We ran r²SCAN on Mg4VN4 in P-1 and found that its cell volume per atom is 11.5 Å3/atom.
When K2BO3 in P6_3/mmc is calculated with r²SCAN, the cell volume per atom is 17.2 Å3/atom.